Calculated properties

Calculations on TiPtAuCu (I-4m2, no. 119) with r2SCAN+SOC (remark: doubtful: it includes the strain energy of another functional's geometry) yield a formation energy from the elements of -0.53 eV atom⁻¹.